{"formula": "interstitial O near the Al2SiO5/GaN(0001) interface", "case": "1.3 Å deep in amorphous Al2SiO5, from the N-face GaN(000-1) interface (no. 2), bonded to 2 Al and 1 Si (charge +2) or to 3 Al (charge -2)", "xc": "HSE06", "remark": "one site in one model; the defect moves or rebonds away from this site", "net spin moment (charge state +2) [μB]": 2, "length of the O atom's shortest bond, to Si (charge state +2) [Å]": 1.601, "intrinsic atomic orbital (IAO) charge of the O atom (charge state +2) [e]": -0.89, "largest Hirshfeld spin of one atom, on N (charge state +2) [μB]": 0.90}
{"formula": "amorphous In-Zn mixed oxide with a molar In-to-Zn ratio of 2:1", "case": "O atom (bonded to 1 In and 3 Zn at 1.95 to 2.19 Å), non-defective cell, melt-quench realization 3", "xc": "r²SCAN", "remark": "such values missed their lab check; a learned potential made the glass", "quadrupole coupling C_Q of ¹⁷O [MHz]": -0.85, "field-gradient asymmetry η": 0.81}
{"formula": "clean (100) surface of CaO", "case": "reaction CaCl2(py)* + pyridine(g) → CaCl2(py)2* (py = pyridine) at a top Ca atom (originally bonded to 5 O), 1.37 nm² surface cell", "xc": "RPBE//r²SCAN+rVV10", "remark": "not checked against measurements; a state may be metastable; crowded by its periodic images", "reaction energy of the ligand's uptake [eV]": 0.58}
{"formula": "amorphous In-Ga-Zn-O (In:Ga:Zn = 4:2:3)", "case": "O atom (bonded to 1 In, 1 Ga and 2 Zn; 3.23 Å from the defect) at an O vacancy (charge 0; the missing O was bonded to 2 In and 2 Zn; nearest metals Zn at 1.8 Å, In at 1.9 Å, Zn at 2.1 Å, In at 2.4 Å and Ga at 3.4 Å)", "xc": "r²SCAN", "remark": "not checked against measurements; a learned potential made the glass; with the core hole its sign may differ", "initial-state O 1s binding-energy shift (relative to its element's mean in the defect-free film) [eV]": 0.11, "initial-state O 1s binding-energy shift (relative to the same atom without the defect) [eV]": 0.01}